formula; space group; theory; E_f [eV atom⁻¹]
C8H14O10S2; P21; r2SCAN+rVV10; -0.62
triclinic C18H20N4O6; P-1; r2SCAN+rVV10; -0.32
monoclinic Mn2WO5; C2/c; r2SCAN+U; -2.13
monoclinic Ba3Au3Zn; C2/m; DFT (r2SCAN); -0.69
monoclinic TlVO2F2; P21/m; DFT (r2SCAN); -2.45
Ba6MgZn5; Cmmm; DFT (r2SCAN); -0.13
SrCaMnNbO6; I-4m2; r2SCAN+U; -2.96
triclinic C23H22BrN3O3; P1; r2SCAN+rVV10; -0.12